With optB86b-vdW, we obtain for BiSbTeSe2 [R3m] a net moment of 0.00 μB/atom.